Computed values

| Formula | Symmetry | Functional | Lowest zone-center optical phonon frequency (negative if imaginary) [cm^-1] |
|---|---|---|---|
| monoclinic AgGaP2S6 | C2, #5 | rVV10 | 29.53 |